Calculations on electrons in PbC10N2H8Br2 (C2/m) with r2SCAN with spin–orbit coupling yield a Seebeck coefficient at 900 K (doping 1e+18 per cm³) of -716 μV/K, a Seebeck coefficient at 900 K (doping 1e+19 per cm³) of -517 μV/K, a Seebeck coefficient at 900 K (doping 1e+20 per cm³) of -318 μV/K and a Seebeck coefficient at 900 K (doping 1e+21 per cm³) of -113 μV/K.

With HSE06 with spin–orbit coupling, we obtain for holes in the valence band of F₃NaZn (Pnma, No. 62) a Seebeck coefficient at 900 K (doping 1e+18 per cm³) of 834 μV/K, a Seebeck coefficient at 900 K (doping 1e+19 per cm³) of 636 μV/K, a Seebeck coefficient at 900 K (doping 1e+20 per cm³) of 437 μV/K and a Seebeck coefficient at 900 K (doping 1e+21 per cm³) of 239 μV/K.

Calculations on conduction-band electrons in rock-salt BaSe (Fm-3m, No. 225) with r2SCAN with spin–orbit coupling yield a Seebeck coefficient at 900 K (doping 1e+18 per cm³) of -640 μV/K, a Seebeck coefficient at 900 K (doping 1e+19 per cm³) of -443 μV/K, a Seebeck coefficient at 900 K (doping 1e+20 per cm³) of -249 μV/K and a Seebeck coefficient at 900 K (doping 1e+21 per cm³) of -90 μV/K.

Calculations on electrons in rock-salt GeSe (Fm-3m) with HSE06 with spin–orbit coupling yield a Seebeck coefficient at 900 K (doping 1e+18 per cm³) of 45 μV/K, a Seebeck coefficient at 900 K (doping 1e+19 per cm³) of -94 μV/K, a Seebeck coefficient at 900 K (doping 1e+20 per cm³) of -230 μV/K and a Seebeck coefficient at 900 K (doping 1e+21 per cm³) of -137 μV/K.

Calculations on holes in the valence band of O₅Pb₂Te (C2/c, No. 15) with r2SCAN with spin–orbit coupling yield a Seebeck coefficient at 900 K (doping 1e+18 per cm³) of 788 μV/K, a Seebeck coefficient at 900 K (doping 1e+19 per cm³) of 590 μV/K, a Seebeck coefficient at 900 K (doping 1e+20 per cm³) of 392 μV/K and a Seebeck coefficient at 900 K (doping 1e+21 per cm³) of 198 μV/K.

Calculations on electrons in BaZn2O3 (Immm) with HSE06 with spin–orbit coupling yield a Seebeck coefficient at 900 K (doping 1e+18 per cm³) of -493 μV/K, a Seebeck coefficient at 900 K (doping 1e+19 per cm³) of -298 μV/K and a Seebeck coefficient at 900 K (doping 1e+20 per cm³) of -126 μV/K.

With HSE, we obtain for holes in NdAgPb (P63mc) a Seebeck coefficient at 900 K (doping 1e+18 per cm³) of -29 μV/K, a Seebeck coefficient at 900 K (doping 1e+19 per cm³) of -28 μV/K, a Seebeck coefficient at 900 K (doping 1e+20 per cm³) of -24 μV/K and a Seebeck coefficient at 900 K (doping 1e+21 per cm³) of 28 μV/K.

Calculations on conduction-band electrons in O₁₃P₄Y₂ (C222₁, No. 20) with r2SCAN with spin–orbit coupling yield a Seebeck coefficient at 900 K (doping 1e+18 per cm³) of -563 μV/K, a Seebeck coefficient at 900 K (doping 1e+19 per cm³) of -366 μV/K, a Seebeck coefficient at 900 K (doping 1e+20 per cm³) of -178 μV/K and a Seebeck coefficient at 900 K (doping 1e+21 per cm³) of -40 μV/K.

With HSE06 with spin–orbit coupling, we obtain for conduction-band electrons in Ga₂S₂Se (Imm2, No. 44) a Seebeck coefficient at 900 K (doping 1e+18 per cm³) of -486 μV/K, a Seebeck coefficient at 900 K (doping 1e+19 per cm³) of -295 μV/K and a Seebeck coefficient at 900 K (doping 1e+20 per cm³) of -158 μV/K.

Calculations on conduction-band electrons in BrInTe (P2₁/c, No. 14) with r2SCAN with spin–orbit coupling yield a Seebeck coefficient at 900 K (doping 1e+18 per cm³) of -662 μV/K, a Seebeck coefficient at 900 K (doping 1e+19 per cm³) of -464 μV/K, a Seebeck coefficient at 900 K (doping 1e+20 per cm³) of -269 μV/K and a Seebeck coefficient at 900 K (doping 1e+21 per cm³) of -101 μV/K.

Calculations on conduction-band electrons in AlSb (P4₂/mnm, No. 136) with r2SCAN with spin–orbit coupling (remark: The undoped crystal's own electrons and holes change the coefficient by 10 μV/K or more up to 10¹⁸ per cm³ at 900 K, and the second set's often at heavier doping and lower temperature too. Those values hang on the gap, and on giving electrons and holes the same relaxation time. r2SCAN usually makes a gap too narrow. HSE06 gives these bands a gap of 1.12 eV) yield a Seebeck coefficient at 900 K (doping 1e+18 per cm³) of -555 μV/K, a Seebeck coefficient at 900 K (doping 1e+19 per cm³) of -378 μV/K, a Seebeck coefficient at 900 K (doping 1e+20 per cm³) of -210 μV/K and a Seebeck coefficient at 900 K (doping 1e+21 per cm³) of -115 μV/K.

With HSE, we obtain for conduction-band electrons in AuSnTb (P6₃mc, No. 186) a Seebeck coefficient at 900 K (doping 1e+18 per cm³) of -20 μV/K, a Seebeck coefficient at 900 K (doping 1e+19 per cm³) of -20 μV/K, a Seebeck coefficient at 900 K (doping 1e+20 per cm³) of -26 μV/K and a Seebeck coefficient at 900 K (doping 1e+21 per cm³) of -51 μV/K.

With r2SCAN with spin–orbit coupling, we obtain for holes in the valence band of Bi₂Se₇Sn₄ (C2/m, No. 12) (remark: The undoped crystal's own electrons and holes change the coefficient by 10 μV/K or more up to 10²⁰ per cm³ at 300 K, up to 10²⁰ at 600 K and up to 10²¹ at 900 K, and the second set's often at heavier doping and lower temperature too. Those values, of which some even have their sign reversed, hang on the overlap, and on giving electrons and holes the same relaxation time. r2SCAN can close a real gap. HSE06 gives these bands no gap) a Seebeck coefficient at 900 K (doping 1e+18 per cm³) of -42 μV/K, a Seebeck coefficient at 900 K (doping 1e+19 per cm³) of -40 μV/K, a Seebeck coefficient at 900 K (doping 1e+20 per cm³) of -25 μV/K and a Seebeck coefficient at 900 K (doping 1e+21 per cm³) of 61 μV/K.

Calculations on electrons in ZnS2 (Pa-3) with r2SCAN with spin–orbit coupling yield a Seebeck coefficient at 900 K (doping 1e+18 per cm³) of -748 μV/K, a Seebeck coefficient at 900 K (doping 1e+19 per cm³) of -550 μV/K, a Seebeck coefficient at 900 K (doping 1e+20 per cm³) of -353 μV/K and a Seebeck coefficient at 900 K (doping 1e+21 per cm³) of -166 μV/K.

Calculations on holes in Ca2ZnSb2 (Cmc21) with HSE06 with spin–orbit coupling yield a Seebeck coefficient at 900 K (doping 1e+18 per cm³) of 72 μV/K, a Seebeck coefficient at 900 K (doping 1e+19 per cm³) of 307 μV/K and a Seebeck coefficient at 900 K (doping 1e+20 per cm³) of 164 μV/K.

Calculations on conduction-band electrons in PtSSn (Pca2₁, No. 29) with HSE06 with spin–orbit coupling yield a Seebeck coefficient at 900 K (doping 1e+18 per cm³) of -594 μV/K, a Seebeck coefficient at 900 K (doping 1e+19 per cm³) of -431 μV/K, a Seebeck coefficient at 900 K (doping 1e+20 per cm³) of -248 μV/K and a Seebeck coefficient at 900 K (doping 1e+21 per cm³) of -113 μV/K.

Calculations on conduction-band electrons in HoSe₂Tl (R-3m, No. 166) with r2SCAN with spin–orbit coupling yield a Seebeck coefficient at 900 K (doping 1e+18 per cm³) of -780 μV/K, a Seebeck coefficient at 900 K (doping 1e+19 per cm³) of -585 μV/K, a Seebeck coefficient at 900 K (doping 1e+20 per cm³) of -388 μV/K and a Seebeck coefficient at 900 K (doping 1e+21 per cm³) of -200 μV/K.

With r2SCAN with spin–orbit coupling, we obtain for conduction-band electrons in B₂Be₂CaFKO₆ (P-31c, No. 163) a Seebeck coefficient at 900 K (doping 1e+18 per cm³) of -572 μV/K, a Seebeck coefficient at 900 K (doping 1e+19 per cm³) of -375 μV/K and a Seebeck coefficient at 900 K (doping 1e+20 per cm³) of -188 μV/K.

With r2SCAN with spin–orbit coupling, we obtain for holes in AuAsS (Pca21) (remark: The undoped crystal's own electrons and holes change the coefficient by 10 μV/K or more up to 10¹⁸ per cm³ at 600 K and up to 10¹⁹ at 900 K, and the second set's often at heavier doping and lower temperature too. Those values hang on the gap, and on giving electrons and holes the same relaxation time. r2SCAN usually makes a gap too narrow. HSE06 gives these bands a gap of 0.84 eV) a Seebeck coefficient at 900 K (doping 1e+18 per cm³) of 35 μV/K, a Seebeck coefficient at 900 K (doping 1e+19 per cm³) of 275 μV/K, a Seebeck coefficient at 900 K (doping 1e+20 per cm³) of 289 μV/K and a Seebeck coefficient at 900 K (doping 1e+21 per cm³) of 108 μV/K.

Calculations on conduction-band electrons in O₈Sn₃Zn₂ (C2/m, No. 12) with r2SCAN with spin–orbit coupling yield a Seebeck coefficient at 900 K (doping 1e+18 per cm³) of -458 μV/K, a Seebeck coefficient at 900 K (doping 1e+19 per cm³) of -265 μV/K and a Seebeck coefficient at 900 K (doping 1e+20 per cm³) of -103 μV/K.

With HSE06 with spin–orbit coupling, we obtain for holes in the valence band of cristobalite-type GeO₂ (P4₁2₁2, No. 92) a Seebeck coefficient at 900 K (doping 1e+18 per cm³) of 855 μV/K, a Seebeck coefficient at 900 K (doping 1e+19 per cm³) of 657 μV/K, a Seebeck coefficient at 900 K (doping 1e+20 per cm³) of 459 μV/K and a Seebeck coefficient at 900 K (doping 1e+21 per cm³) of 268 μV/K.

With HSE06 with spin–orbit coupling, we obtain for holes in K2Au2P2Se6 (C2/m) a Seebeck coefficient at 900 K (doping 1e+18 per cm³) of 699 μV/K, a Seebeck coefficient at 900 K (doping 1e+19 per cm³) of 501 μV/K, a Seebeck coefficient at 900 K (doping 1e+20 per cm³) of 304 μV/K and a Seebeck coefficient at 900 K (doping 1e+21 per cm³) of 119 μV/K.

With r2SCAN with spin–orbit coupling, we obtain for conduction-band electrons in H₄O₆P₂Sr (P-1, No. 2) a Seebeck coefficient at 900 K (doping 1e+18 per cm³) of -800 μV/K, a Seebeck coefficient at 900 K (doping 1e+19 per cm³) of -602 μV/K, a Seebeck coefficient at 900 K (doping 1e+20 per cm³) of -404 μV/K and a Seebeck coefficient at 900 K (doping 1e+21 per cm³) of -205 μV/K.

Calculations on holes in the valence band of Au₃P₁₁ (Cm, No. 8) with r2SCAN with spin–orbit coupling (remark: The undoped crystal's own electrons and holes change the coefficient by 10 μV/K or more up to 10¹⁸ per cm³ at 900 K, and the second set's often at heavier doping and lower temperature too. Those values hang on the gap, and on giving electrons and holes the same relaxation time. r2SCAN usually makes a gap too narrow. HSE06 gives these bands a gap of 1.06 eV) yield a Seebeck coefficient at 900 K (doping 1e+18 per cm³) of 248 μV/K, a Seebeck coefficient at 900 K (doping 1e+19 per cm³) of 304 μV/K, a Seebeck coefficient at 900 K (doping 1e+20 per cm³) of 145 μV/K and a Seebeck coefficient at 900 K (doping 1e+21 per cm³) of 84 μV/K.